Simulation summary

r²SCAN + Kubo-Greenwood on PBEsol geometries gives randomly placed Ge atoms on W sites in W (Im-3m) (6.0 per 100 lattice sites, atoms at rest, averaged over directions) (remark: spin-orbit coupling, which is left out, would probably raise it) a residual (zero-temperature) resistivity of 76.0 micro-ohm cm and a ratio of residual resistivity ρ0 to defect content of 13 μΩ cm per % of sites.

LDA on r²SCAN+rVV10 geometries predicts that a shorted capacitor of polar (Pca21) Hf0.5Zr0.5O2 (111) between Pt(111) electrodes (6 cation planes thick, ordered alloy, fcc Pt strained to fit the film, abrupt single-domain model, polarization counted from cubic fluorite, with Al in place of all the outermost cations and 1/2 O removed for each outermost cation at its top interface) (remark: not checked against measurements; an electrode reconstructed; an energy is sensitive to the k-mesh) has an up-polarity energy with respect to down polarity of 0.09 J/m².

RPBE on r²SCAN geometries gives Ir on W's site in WN (Pm-3m) (rich limits set by the pure elements or spontaneous vacancies, ignoring other compounds) (remark: not checked against measurements) a dissolution energy of Ir from bulk Ir (W-rich) of 2.13 eV and a dissolution energy of Ir from bulk Ir (N-rich) of 1.65 eV.

harmonic transition-state theory on optB88-vdW//rev-vdW-DF2 predicts that the reaction Ru(cymene)(chd)* → Ru(cyclo[C(CH(CH2)(CH3))CHCHC(CH3)CHCH])(chd)* + H* on Ru(10-15) (chd: 1,3-cyclohexadiene, cymene: p-cymene) (remark: the same calculation in rev-vdW-DF2 missed its lab check on barriers; an adsorbate's ring lies on the surface, and has nearly left its metal) has a base-10 logarithm of the forward reaction rate constant in s⁻¹ at 200 °C of 5.3, a base-10 logarithm of the forward reaction rate constant in s⁻¹ at 300 °C of 6.5, a base-10 logarithm of the forward reaction rate constant in s⁻¹ at 400 °C of 7.4 and a common logarithm of the rate constant of the back reaction in s⁻¹ per site, at 300 °C and unit coverages of 7.4.

r²SCAN on HSE06 geometries predicts that Ba on Hf's site next to interstitial Li in monoclinic HfO2 (P21/c) (charge 0, spin 1/2, about C1 symmetry, nucleus: Ba with 8 O at 2.37 to 3.21 Å, part of the defect, 4.41 Å from the atom with the most spin) (remark: this charge is never the stable one; the isotropic part lacks core polarization) has an isotropic ¹³⁷Ba hyperfine coupling a of 53.2 MHz and an anisotropic ¹³⁷Ba hyperfine parameter b (A∥ = a + 2b) of 18.9 MHz.

HSE06 ΔSCF on r²SCAN geometries predicts that Cu on Zn's site next to interstitial Li in wurtzite ZnO (P63mc) (charge 0, atom: Li with 4 O at 1.86 to 2.17 Å, 1 Cu at 2.20 Å and 3 Zn at 2.44 to 2.61 Å, part of the defect) (remark: such values missed their lab check, which had only other elements) has a Li 1s core-level binding energy shift relative to substitutional Li on the Zn site in charge state -1 of 0.96 eV.

ωB97X-D3(BJ) gives the gas-phase protolysis Pt(CH3)3Cp + HBr → Pt(CH3)3Br + CpH a r_Pt–Br (new bond in product 1) of 2.46 Å, a Mayer bond index for the Pt-Br bond formed in the first product of 0.74, a Hirshfeld charge of Pt in the first product of 0.49 e, a length of the new hydrogen–carbon bond in the second reaction product of 1.11 Å and a second-product Mayer bond order for the newly created H–C bond of 0.92.

PBEsol on HSE06 geometries gives Hf on In's site next to Zn on Ga's site in InGaZnO4 (P2/m) (Ga and Zn ordered in rows, charge +1, spin 1/2, on the In site with 6 O at a mean 2.19 Å, about Cs symmetry, nucleus: Hf with 7 O at 2.08 to 2.33 Å, part of the defect, 6.18 Å from the atom with the most spin) (remark: not a gapped ground state in this method; the isotropic part lacks core polarization) a Hf-177 isotropic HFCC of -0.79 MHz and a dipolar ¹⁷⁷Hf hyperfine coupling constant T (A∥ = a_iso + 2T) of 0.08 MHz.

HISS + one-dimensional multiphonon theory with HSE06 coupling predicts that Na on Al's site in α-Al2O3 (R-3c) (net spin 1 μB at charge -1 and 0 μB at charge -2) (remark: the carrier changes its orbital on the way; from an extrapolated curve; near or past the s-wave limit, so it only shows fast capture; such values missed their lab check badly, and real capture can be far faster) has a hole-capture cross section of the -2 charge state at 300 K, direct multiphonon process of 3e-13 cm².

ωB97X-D3(BJ) predicts that the product complex of the gas-phase ligand exchange MoH2Cl2 + AlH3 → MoH3Cl + AlH2Cl (triplet) has a distance between the Al and Cl atoms that become bonded in the reaction of 2.11 Å and a Mayer bond order (MBO) of the Al–Cl bond created during the reaction of 1.15.

ωB97M-V/SMD//B3LYP-D4 predicts that F⁻-induced Ti–O bond scission in the TiO2 model cluster Ti(OH)F2-OTi(OH)3 in water (3 additional explicit H₂O, etchant at 1 mol L⁻¹, path starting with binding of the new group at the metal center) (remark: this method missed its lab check; no saddle was found, so a constrained structure stands in for it; includes the metal's uptake of water; the metal may hold too few waters; forms with a further bridge, which can be much lower, were left out) has a Gibbs free energy change from the isolated reactants to transition state 3 (titanium–oxygen bond scission) at 25 °C of -18.6 kJ mol⁻¹.

TASK gives an O vacancy near the interface of amorphous ZrO2 on amorphous Al2O3 (5.2 Å into the amorphous Al2O3 from interface 1) (remark: one site in one model; a nearby site is lower; a lower state of another sort isn't counted; a lower structure may be missing; the same calculation in HSE06 missed its lab check) a thermodynamic transition level ε(+2/0) relative to the valence band maximum of amorphous ZrO2 of 2.33 eV.

HSEsol gives a defect pair of a lithium interstitial defect and an aluminum dopant on a silicon site in α-quartz SiO2 (lowest-energy configuration for each charge state) (remark: the supercell may bias an open shell's anisotropy; not checked against measurements) a strain derivative of the defect formation energy, dE_f/dε, for biaxial tension in the (001) plane, q = +1, EF at the VBM of -66 meV/%, a strain derivative of the defect formation energy for uniaxial stress along [100] (tensile strain positive), charge state +1, EF at the VBM, minimum over defect orientations of -42 meV/% and a strain coefficient of the formation energy (tension positive) for uniaxial loading along [100] with free lateral relaxation, most positive over orientations, charge +1, Fermi level at EV of -7 meV/%.

PBE0-D3(BJ)/SMD//B3LYP-D4 gives water-induced Si–Br bond scission in the Si(SiH3)3–Br cluster model of post-halogen-etch Si in aqueous media (microsolvated by 4 additional waters, in pure water, associative channel) (remark: this method missed its lab check; in ωB97M-V/SMD it lies below a neighboring minimum, so is no barrier from that side) a ΔG(separated reactants → TS2) for Si–Br bond cleavage with transfer of hydrogen at 25 °C of 13.2 kJ mol⁻¹.

r²SCAN predicts that a defect pair of a nitrogen dopant on an oxygen site and an aluminum dopant on an yttrium site in bixbyite Y2O3 (charge +4, C1 symmetry, atom: the defect's N, with 2 O, 1 Al and 2 Y as neighbours) has a single-atom spring constant k_max along the stiffest direction with all other atoms clamped of 49.0 eV/Å², an on-site force constant along the intermediate principal axis (all other atoms fixed) of 29.1 eV/Å² and a smallest eigenvalue of the on-site force-constant matrix with all other atoms held fixed of 6.23 eV/Å².

HSE06 predicts that the H-decorated V_O near the interface between the (100) face of orthorhombic Hf0.5Zr0.5O2 and amorphous SiO2 (within non-crystalline SiO2, 5.7 Å from interface no. 1) (remark: one site in one model; not checked against measurements) has an Eb(H) at constant q = 0 (vs. free H atom, Eb > 0 means bound) of 1.81 eV and a binding energy (positive if bound) relative to a free H atom (Fermi level at the CBM of orthorhombic Hf0.5Zr0.5O2) of 2.21 eV.